According to hybrid DFT (HSE06), the (0001) rhombohedral Sr3Nb2O8 surface (space group R-3m) (Sr-terminated, with 3 O beneath, from the bulk band edges) has an E_vac − E_CBM of -0.63 eV.
At the hybrid DFT (HSE06) level, a Mg interstitial in cubic ordered Mg0.75Hg0.25Se (space group P-43m) (remark: further charges may be stable) shows a double donor level (2+/+) above Ev of 2.22 eV, a double donor level (2+/+) below Ec of 0.11 eV, a donor level (+/0) above Ev of 2.30 eV and a donor level (+/0) below Ec of 0.03 eV.